Simulation summary

Crystal	Case	Theory	Remark	Result
(101) surface of α-cristobalite SiO2 with 4.9 Q³ silanols per nm²	reaction O-W(NtBu)2(NMe2)* + NH2 → O-W(NtBu)2(NMeCH2)* + NH3 (hydrogen abstraction by a radical; following O-H* + W(NtBu)2(NMe2)2 → O-W(NtBu)2(NMe2)* + HNMe2; the grafted W is bonded to one O of the surface), 1.63 nm² cell	r²SCAN+rVV10	charges from the smooth valence density	effective Bader charge at the TS geometry of the C atom taking part in the reaction 0.31 e; effective Bader charge at the TS geometry of the H atom taking part in the reaction 0.20 e; effective Bader charge at the TS geometry of the N atom taking part in the reaction -0.97 e
clean RuAl(110)	etch step CH3F(g) → CH (on 2 Al and 2 Ru) + F (on 1 Al) + 2 H (each on 1 Al and 2 Ru) (CH3F breaking its C-F bond), 1.00 nm² cell	r²SCAN+rVV10	other bonds change too; r2SCAN+rVV10's magnetism here may be an artefact; the saddle may be that of another motion	qTS(C) of the reacting atom (Bader) 0.40 e; qTS(F) of the reacting atom (Bader) -0.68 e